{"compound": "Sc3GaAl2N6", "space_group": "Amm2", "system": "+1.2% biaxial strain in the (100) plane", "method": "DFT (r2SCAN)", "a-axis length [Å]": 4.394, "b [Å]": 3.506, "lattice constant c [Å]": 18.77, "volumetric mass density [g/cm³]": 3.935, "nearest-neighbor distance averaged over all atoms [Å]": 1.996, "minimum first-shell coordination distance d_min of Sc [Å]": 2.072}
{"compound": "WMoS2Te2", "space_group": "P-6m2", "system": "ε_[0001] = -0.5%, uniaxial", "method": "PBE+D3(BJ)", "a-axis length [Å]": 3.317, "lattice constant c [Å]": 12.80, "volumetric mass density [g/cm³]": 8.156, "nearest-neighbor distance averaged over all atoms [Å]": 2.571, "minimum first-shell coordination distance d_min of W [Å]": 2.701, "longest W bond length in the first coordination shell [Å]": 2.701}
{"compound": "Ru2CoCu", "space_group": "Pmmm", "system": "-3% biaxial strain in the (001) plane", "method": "DFT-PBEsol", "remark": "doubtful", "a-axis length [Å]": 2.488, "b [Å]": 3.563, "lattice constant c [Å]": 5.335, "volumetric mass density [g/cm³]": 11.40, "nearest-neighbor distance averaged over all atoms [Å]": 2.488, "minimum first-shell coordination distance d_min of Co [Å]": 2.488}
{"compound": "InGaAlN3", "space_group": "Cm", "method": "DFT-PBEsol", "a-axis length [Å]": 10.84, "b [Å]": 3.247, "lattice constant c [Å]": 4.621, "volumetric mass density [g/cm³]": 5.724, "nearest-neighbor distance averaged over all atoms [Å]": 1.942, "angle between the a and c axes of the conventional cell [°]": 115.2}